We ran HSE06 on Sb-site Ti (TiSb) in orthorhombic Sb2Se3 (#62) (Wyckoff 4c, CN = 5 (Se), d_avg = 2.84 Å) (remark: this charge state isn't settled) and found that its Ti–Se nearest-neighbour bond length for charge +1 is 2.30 Å, its Ti displacement from the ideal lattice site, charge state +1 is 0.61 Å, its Ti–Se nearest-neighbour bond length for charge 0 is 2.38 Å, its Ti displacement from the ideal lattice site, charge state 0 is 0.55 Å, its Ti–Se nearest-neighbour bond length for charge -2 is 2.53 Å and its Ti displacement from the ideal lattice site, charge state -2 is 0.22 Å.